Simulation summary

Task: estimate the PBEsol result for B3AlIn2N6 [P31m, #157].
Answer: average electron effective mass 0.31 m0